| crystal | symmetry | theory | result |
|---|---|---|---|
| tetragonal InPd5Si | P4/mmm, no. 123 | r²SCAN | total magnetic moment per atom 0.00 μB/atom |
| monoclinic Se4Sn3 | C2/m, no. 12 | HSE06 | calculated VBM–CBM gap 0.00 eV |